Calculations on YPdAsO (space group P4/nmm) with r2SCAN meta-GGA yield a CIELAB lightness L* of 58, a CIELAB a* (+ red, − green) of -11, a yellowness (b*) of -11 and a colour coordinate C* (CIELAB) of 16.

Calculations on ZrRh$_{2}$Cu (space group Fm$\bar{3}$m) with r2SCAN meta-GGA yield a CIELAB lightness L* of 79, a CIELAB a* (+ red, − green) of -8, a yellowness (b*) of 3 and a colour coordinate C* (CIELAB) of 9.